[SOGGA] HfZr2TiSe8 (space group P3m1): calculated electronic gap between occupied and empty levels = 0.000 eV
[HSE06] delafossite CuInO2, Ir at the Cu position (Ir_Cu), on 1 of 13 sublattice sites (remark: doubtful: it includes the strain energy of another functional's geometry): substitution energy = 2.72 eV